DFT results

Within DFT-HSE06, cubic Zn2AgLa [Fm-3m] is found to have an electronic density of states near the Fermi level (within about 0.4 eV) of 0.377 states/eV per atom. Within optPBE-vdW, Ba substituting for Sr (BaSr) in orthorhombic Sn4Zn3CaSr2 [C222] (1 of 6 replaced) is found to have an electronic density of states near the Fermi level (within about 0.4 eV) of 0.298 states/eV per atom. Within DFT (LDA), trigonal NbTa4CN4 [P3m1] is found to have an electronic density of states near the Fermi level (within about 0.4 eV) of 0.320 states/eV per atom. A neutral Ag-site vacancy (VAg) (site 5 of 5) in tetragonal GaZn3Ag12 [P4/mmm] (32 atoms/cell) was studied in DFT-PBEsol, where its electronic density of states near the Fermi level (within about 0.4 eV) equals 0.278 states/eV per atom. Substitutional Mo (MoAg) (site 1 of 2) in 4H hexagonal Ag (1 of 36 replaced) was studied in GAM, where its electronic density of states near the Fermi level (within about 0.4 eV) equals 0.357 states/eV per atom. Within DFT (LDA), a neutral Mo-site vacancy (VMo) (next to 6 S) in monoclinic Mo3NbS7Se [Cm] (24 atoms/cell) (remark: doubtful: the cell, or its vacuum, may be too small for this result) is found to have an electronic density of states near the Fermi level (within about 0.4 eV) of 0.189 states/eV per atom. monoclinic MnCuBr6 [C2/m] was studied in GAM, where its electronic density of states near the Fermi level (within about 0.4 eV) equals 0.800 states/eV per atom, its spin polarisation near the Fermi level equals 39.95 % and its largest single-site spin moment (m_max) equals 3.534 μ_B. Within DFT-r2SCAN, Cr substituting for Sc in rock-salt ScS [Fm-3m] (1 in 16) (remark: doubtful: two programs disagree under PBEsol) is found to have an electronic density of states near the Fermi level (within about 0.4 eV) of 0.523 states/eV per atom, a total spin magnetic moment of the cell of 4.201 μ_B and a largest single-site spin moment (m_max) of 4.071 μ_B. Within DFT-r2SCAN, Mg substituting for Ag (MgAg) in tetragonal Zn4AgBa2Ge3 [P-4m2] (1 of 4 replaced) is found to have an electronic density of states near the Fermi level (within about 0.4 eV) of 0.313 states/eV per atom. Zn substituting for Al (ZnAl) (next to 6 Al, 3 Cu and 3 W) in trigonal Al8Cu2MoW [P312] (1 of 24 replaced) was studied in r²SCAN+SOC, where its electronic density of states near the Fermi level (within about 0.4 eV) equals 0.521 states/eV per atom. Within TM, trigonal Pd2Si [P31m] is found to have an electronic density of states near the Fermi level (within about 0.4 eV) of 0.223 states/eV per atom. Within DFT-r2SCAN, Ag substituting for Pt (4-fold site) in Ca2Pt3PdAl4 [P-4m2] (1 in 12) is found to have an electronic density of states near the Fermi level (within about 0.4 eV) of 0.467 states/eV per atom. Cr substituting for Ge in Zr5Ge3 [P63/mcm] (16.7% Cr) was studied in TM, where its electronic density of states near the Fermi level (within about 0.4 eV) equals 0.764 states/eV per atom. Within DFT-HSE06, Zr substituting for Ti (ZrTi) in tetragonal Al2AuTi [P4/mmm] (Zr doping level: 12.5%) is found to have an electronic density of states near the Fermi level (within about 0.4 eV) of 0.357 states/eV per atom. cubic AgZr2S4 [Fd-3m] was studied in GFN1-xTB (tight binding), where its electronic density of states near the Fermi level (within about 0.4 eV) equals 1.818 states/eV per atom. Within HSE06+D3(BJ), TaSnPt2Se8 [Pm] is found to have an electronic density of states near the Fermi level (within about 0.4 eV) of 0.188 states/eV per atom. Within DFT-HSE06, MnFe6Ga [P-6m2] is found to have an electronic density of states near the Fermi level (within about 0.4 eV) of 0.346 states/eV per atom, a spin polarisation near the Fermi level of -45.17 % and a largest single-site spin moment (m_max) of 4.085 μ_B. orthorhombic Pt2Ni2NbTa [Pmm2] was studied in optB88-vdW, where its electronic density of states near the Fermi level (within about 0.4 eV) equals 0.664 states/eV per atom. tetragonal Au4Ir12TaY15 [I4mm] was studied in r²SCAN+SOC, where its electronic density of states near the Fermi level (within about 0.4 eV) equals 0.519 states/eV per atom. Within r²SCAN+D3(BJ), Ta2NbW4 [Cm] is found to have an electronic density of states near the Fermi level (within about 0.4 eV) of 0.627 states/eV per atom. A neutral Se interstitial in Ni3GeSe4 [I-42m] (32-atom cell) was studied in DFT-r2SCAN (remark: doubtful: the cells may differ in a second way, such as a distortion that only some of them made, so their differences needn't come from the stated change), where its electronic density of states near the Fermi level (within about 0.4 eV) equals 0.588 states/eV per atom. Within vdW-DF-C09, S substituting for O (SO) in tetragonal Cu2La4O [I4/mmm] (1 of 5 replaced) is found to have an electronic density of states near the Fermi level (within about 0.4 eV) of 0.856 states/eV per atom. Within r²SCAN+D3(BJ), B substituting for N (BN) (next to 1 Hf and 5 Zr) in tetragonal Zr2Hf3N5 [I4/mmm] (1 of 25 replaced) is found to have an electronic density of states near the Fermi level (within about 0.4 eV) of 0.308 states/eV per atom. Sb substituting for W (SbW) in cubic Al12W [Im-3] (1 of 4 replaced) was studied in r²SCAN+SOC, where its electronic density of states near the Fermi level (within about 0.4 eV) equals 0.310 states/eV per atom.